At the TASK level, a regular Si atom (as a self-trapping site) near the interface of HfO2/nitrided SiO2 on Si(001) (2.9 Å into the amorphous SiO2 from interface 3, the second interface of SiO2 with HfO2, at a site bonded to 4 O) (remark: one site in one model; shallow levels aren't counted) shows a charge state stable for all Fermi levels in the Si band gap of 0.00 e.
At the r²SCAN level, an interstitial O atom near the interface of a SiO2 layer on Si(111) (0.5 Å into the Si from interface 2, bonded to 2 Si at charge 0, bonded to 2 Si at charge -2) (remark: one site in one model; shallow levels aren't counted) shows a charge state stable for all Fermi levels in the Si band gap of 0.00 e.